Calculations on Zn2Ag5Mg2 [#187] with DFT-r2SCAN yield an interband ε2 at 0.5 eV of 43, an interband ε2 at 0.75 eV of 31, an interband ε2 at 1 eV of 9.5, an interband ε2 at 1.25 eV of 9.1, an interband ε2 at 1.5 eV of 19 and an interband ε2 at 2 eV of 12.
Calculations on Sc2Ir5ZnB2 [P4/mbm] with DFT-r2SCAN yield a CIELAB lightness of 76, a colour parameter a* of 0.00, a b* coordinate in CIELAB colour space of 1 and a CIELAB chroma C* of 1.
Calculations on BaY2Zn3 [P4/mmm] with DFT-r2SCAN yield a C11 of 69.2 GPa, a C12 of 32.1 GPa, a C13 of 35.1 GPa, a C33 of 73.7 GPa, a C44 of 28.9 GPa and a C66 of 39.9 GPa.
Calculations on Nb2Hf4C3P3 [#15] with DFT-r2SCAN yield a 5d orbital population per Hf atom (occupied states) of 3.0, a 4d orbital population per Nb atom (occupied states) of 4.1, a mean energy of the filled niobium 4d states measured from the Fermi level of -3.20 eV, a 2p orbital population per C atom (occupied states) of 3.3, a mean energy of the filled carbon 2p states measured from the Fermi level of -3.64 eV and a 3p orbital population per P atom (occupied states) of 3.7.